Simulation summary

Task: estimate the HSE06@PBE result for CdMg$_4$O$_5$ (space group Immm, #71).
Answer: theoretical band gap E$_g$ 3.85 eV